First-principles data

orthorhombic TaCu (Cmcm) / BEEF-vdW / density of states within about 0.2 eV of the Fermi energy: 0.701 states/eV per atom / average Fermi velocity: 3.964 10⁵ m/s
Ni2GeO4 (Fd-3m), at 8 GPa / DFT-PBEsol / lowest ω_opt(Γ) (< 0 if imaginary): 167.0 cm⁻¹
monoclinic InGa3SbAs3 (Pm) / MACE-MPA-0+D3(BJ) (machine-learned potential) / polycrystalline P-wave velocity: 4.263 km/s / shear sound speed (polycrystalline): 2.291 km/s / elastic Debye temperature θD: 257.8 K
cubic ZrMnCoGe (F-43m), under biaxial strain of -1.5% in the (001) plane / DFT-PBEsol / lowest ω_opt(Γ) (< 0 if imaginary): 193.8 cm⁻¹
KMg2Cd2As3 (R-3m) / DFT (r2SCAN) / conduction-band effective mass: 0.07 m0
cubic Ni3Pd (Pm-3m), cell parameters taken from Ni3Fe / DFT (r2SCAN) / density of states within about 0.2 eV of the Fermi energy: 1.214 states/eV per atom / average Fermi velocity: 3.147 10⁵ m/s / spin polarization P close to the Fermi level: -76.94 % / maximum site-projected spin moment: 0.808 μ_B
tetragonal AuCu2Zn (I-4m2) / WC / ΔEf: -0.15 eV/atom
orthorhombic Cd5Cu (Pmmm) / r²SCAN+D4+SOC / density of states within about 0.2 eV of the Fermi energy: 0.273 states/eV per atom
tetragonal Zn2SnTe4 (P-42m) / PET-MAD-S 1.6 (machine-learned potential) / volume: 32.2 Å³/atom
TiSnPtSe6 (P312), at 6 GPa / r²SCAN+rVV10 / lowest ω_opt(Γ) (< 0 if imaginary): -77.41 cm⁻¹
tetragonal YScIn2N4 (I-4m2), under biaxial strain of +3% in the (001) plane / DFT (r2SCAN) / lattice parameter along the a axis: 4.875 Å / length of lattice vector c: 9.030 Å / crystallographic density Dx: 6.493 g cm⁻³ / average nearest-neighbor distance ⟨dNN⟩: 2.231 Å / shortest bond length from N to its first coordination sphere: 2.204 Å / first-shell N bond distance (max.): 2.438 Å
cubic CsO4I (F-43m) / PBEsol+D3(BJ) (remark: doubtful) / orientationally averaged effective hole mass (harmonic average): 2.753 m0
CaCoMnGe2 (I-4m2), +1.5% biaxial strain in the (001) plane / PBEsol+SOC / magnetic moment per atom: 0.44 μB/atom
BAl3P3As (Pmm2) / PET-OMat-S (machine-learned potential) / elastic Debye temperature θD: 525.6 K
orthorhombic Nb2AlSiGe (Imm2) / hybrid DFT (HSE06) / K0: 159 GPa
Na2SnCl5F (Cm) / DFT (r2SCAN) / highest zone-center phonon frequency of the computed cell: 451.0 cm⁻¹